At the PET-OMat-S (machine-learned potential) level, tetragonal MnCo3Al2 (P4/mmm) shows an average volume per atom of 11.6 Å^3/atom. At the r²SCAN level, monoclinic ordered CrSn0.5Si1.5 (C2) shows an average volume per atom of 13.4 Å^3/atom. According to r²SCAN+D3(BJ), WMo2S6 (Cm) has an average volume per atom of 17.9 Å^3/atom. At the r²SCAN+SOC level, Sc3As2S (C2/m) shows an average volume per atom of 19.6 Å^3/atom. At the r²SCAN level, tetragonal W2Co (I4/mcm) shows an average volume per atom of 14.0 Å^3/atom. At the MACE-MPA-0 (machine-learned potential) level, Hf2Zr2V3Fe3W2 (R3m) shows an average volume per atom of 16.2 Å^3/atom. At the PET-MAD-S 1.6 (machine-learned potential) level, hexagonal Ti3Ir2RhIn3 (P-62m) shows an average volume per atom of 16.9 Å^3/atom. At the PBEsol level, tetragonal Ba2NiH4 (I4/mmm) shows an average volume per atom of 16.3 Å^3/atom. At the r²SCAN level, orthorhombic ordered Hf1.5Zr0.5Ni2Au (Amm2) shows an average volume per atom of 15.9 Å^3/atom. According to HSE06, monoclinic Fr2Na3Br5 (C2/m) has an average volume per atom of 36.9 Å^3/atom. At the optB86b-vdW level, K2HfF6 (P-62m) shows an average volume per atom of 13.6 Å^3/atom. According to PBEsol, monoclinic FrAsH (C2/m) has an average volume per atom of 28.7 Å^3/atom.